Computed values

compound  space group  system  method  remark  result
orthorhombic ZrTiSi₄  No. 38  (010) surface plane, 9.0-Å-thick slab  PBEsol  -  mean distance to the nearest neighbour 2.499 Å; distance between the film's outermost nuclei 7.577 Å; shortest distance between two atoms 2.370 Å
tetragonal TiCoNiAl  No. 99  (110) surface plane, 8.4-Å-thick slab  PBE  -  mean distance to the nearest neighbour 2.450 Å; distance between the film's outermost nuclei 6.484 Å; shortest distance between two atoms 2.328 Å
Sr2Pt2Cd  Immm  (100) surface, 4.5 Å film  PBEsol  -  mean distance to the nearest neighbour 2.793 Å; distance between the film's outermost nuclei 3.516 Å; shortest distance between two atoms 2.628 Å
rock-salt YbS  No. 225  (001) surface plane, 17.0-Å-thick slab  r²SCAN  doubtful  mean distance to the nearest neighbour 2.750 Å; shortest distance between two atoms 2.700 Å